DFT results

Crystal & Case & Method & Remark & Result \\
\hline
the reaction AlBrI* → AlI* + Br* on Al-terminated Al3Ti(110) & - & r2SCAN+rVV10//rev-vdW-DF2 & this method puts whole depositions too far uphill & reaction energy for separately adsorbed reactants and products 0.36 eV \\
the reaction SiBrCl* → SiBr* + Cl* on Si-terminated TaSi2(10-12) & - & r2SCAN+rVV10//rev-vdW-DF2 & not checked against measurements & reaction energy for separately adsorbed reactants and products -0.84 eV \\
clean ruthenium (0001) surface & reaction benzotriazole → C6H5N3* (with its ring open), simulation cell cross-section 1.01 nm² & rev-vdW-DF2//r2SCAN+rVV10 & not checked against measurements & reaction energy with the products still adsorbed and the surface annealed, referenced to the separated reactants -4.07 eV \\
the reaction Al(EtCp)(CH3)2* → Al(EtCp)(CH3)* + CH3* on Al/Ni-terminated NiAl(110) & - & rev-vdW-DF2 & this method puts whole depositions too far uphill & reaction energy for separately adsorbed reactants and products -0.01 eV \\
bond scission of adsorbed CH$_3$NC that gives CH$_2$NC* and H* on copper (111) & - & RPBE//rev-vdW-DF2 & not checked against measurements & reaction energy for separately adsorbed reactants and products 0.85 eV \\
bond scission of adsorbed CH$_2$NH that gives CHNH* and H* on iridium (111) & - & r2SCAN+rVV10//rev-vdW-DF2 & not checked against measurements & reaction energy for separately adsorbed reactants and products -0.24 eV \\
Si(100)-(2×1), with one H on each dimer atom & etch step (*Ge)2(*SiH)SiH + H(g) → (*Ge)2SiH2 + *SiH• (H• breaking the Si-Si dimer bond; Ge in place of two of the site's Si neighbours), 1.18 nm² cell & ωB97M-V//r2SCAN+rVV10 with a CCSD(T) cluster correction & not checked against measurements & energy of the product relative to the separated reactants -1.24 eV \\
SiBr$_2$N(CH$_3$)$_2$(ads) → N(CH$_3$)$_2$(ads) + SiBr$_2$(ads) on Mo$_3$Si(110) with Si termination & - & RPBE//rev-vdW-DF2 & not checked against measurements & reaction energy for separately adsorbed reactants and products 0.21 eV \\
bare Mo(110) & reaction MoCl5 → MoCl4* + Cl* at a full inhibitor layer of benzenethiol (bound by PhSH → C6H5* + S* + ½ H2; 2.0 per nm²), less one molecule per cell,, 1.54 nm² cell & r2SCAN+rVV10 & not checked against measurements; other bonds change too & adsorbed-product state energy with respect to the isolated reactants -7.18 eV \\
otherwise clean Si0.5Ge0.5(001)-2×1, strained to the lattice of Si (−2.0%) & reaction PH* → P* + H* (decomposition of an adsorbed fragment; the group's H moves to a surface Ge atom that is bonded to its site) bridging neighbouring atoms of two dimers in one row (Si and Si), 2.36 nm² cell & HSE06-D3(BJ)//r2SCAN+rVV10 & not checked against measurements; one random arrangement of the alloy; the reference surface relaxed to a lower form & net energy change on reaction, ΔE 0.48 eV; ΔE$_r$ (product at best site found) -0.25 eV \\
reaction NiCp2* → Ni(Cp)* + (Cp)* on Ni/Si-terminated NiSi(111) & - & RPBE//rev-vdW-DF2 & this method puts whole depositions too far uphill & reaction energy for separately adsorbed reactants and products -1.98 eV \\
CHCCHCC* → CHCC* + CHC* on Al/Co-terminated CoAl(110) & - & r2SCAN+rVV10//rev-vdW-DF2 & not checked against measurements; the slab's lower magnetic state isn't used & reaction energy for separately adsorbed reactants and products 0.85 eV \\